Nb4InGaC2 [P-6m2] was studied in r2SCAN meta-GGA, where its lattice parameter a equals 3.161 Å, its c-axis length equals 13.98 Å, its ρ_calc equals 7.960 g/cc and its average nearest-neighbour interatomic distance equals 2.372 Å.

Li4ZnN2 [R-3m, rhombohedral] was studied in r2SCAN meta-GGA, where its lattice parameter a equals 3.607 Å, its c-axis length equals 19.04 Å, its ρ_calc equals 2.813 g/cc and its average nearest-neighbour interatomic distance equals 1.956 Å.

Sc2GaN3 [I4/mmm] was studied in HSE06 hybrid DFT, where its lattice parameter a equals 3.140 Å, its c-axis length equals 13.16 Å, its ρ_calc equals 5.162 g/cc, its average nearest-neighbour interatomic distance equals 2.142 Å, its smallest first-neighbour distance of nitrogen equals 2.140 Å and its maximum distance from N to its first-shell neighbors equals 2.296 Å.

O3-CoO2 was studied in r²SCAN+D3(BJ), where its lattice parameter a equals 2.775 Å, its c-axis length equals 13.20 Å, its ρ_calc equals 5.146 g/cc, its average nearest-neighbour interatomic distance equals 1.852 Å and its avg. distance from Co to its 6 NNs equals 1.852 Å.

Measurements on unstrained CdO (rock-salt, Fm-3m) find a density of 8.2 g/cm³. Within r2SCAN meta-GGA, CdO [R3m, rhombohedral] (ε_[0001] = -2%, uniaxial) is found to have a lattice parameter a of 3.645 Å, a c-axis length of 25.37 Å, a ρ_calc of 6.577 g/cc, an average nearest-neighbour interatomic distance of 2.190 Å, a smallest first-neighbour distance of cadmium of 2.188 Å and a maximum distance from Cd to its first-shell neighbors of 2.221 Å.

As measured, CaI2 (P-3m1) has a = 4.48 Å (CdI2 type) and a density of 3.96 g/cm³ (hexagonal). Within HSE06+D3, CdI2-type CaI2 [P-3m1] is found to have a lattice parameter a of 4.517 Å, a c-axis length of 7.164 Å, a ρ_calc of 3.854 g/cc, an average nearest-neighbour interatomic distance of 3.144 Å and an avg. distance from I to its 3 NNs of 3.144 Å.

Mg4SeTe3 [R3m, rhombohedral] (biaxially strained by -1.6% in the (0001) plane) was studied in r2SCAN meta-GGA, where its lattice parameter a equals 4.406 Å, its c-axis length equals 44.51 Å, its ρ_calc equals 3.721 g/cc, its average nearest-neighbour interatomic distance equals 2.694 Å, its smallest first-neighbour distance of tellurium equals 2.752 Å and its maximum distance from Te to its first-shell neighbors equals 2.791 Å.

Within r2SCAN meta-GGA, NiCu2Sn4 [C2/m] (-1% uniaxial strain along [001]) is found to have a lattice parameter a of 12.41 Å, a length of lattice vector b of 4.155 Å, a c-axis length of 5.310 Å, a ρ_calc of 8.302 g/cc, an average nearest-neighbour interatomic distance of 2.584 Å and a smallest first-neighbour distance of nickel of 2.536 Å.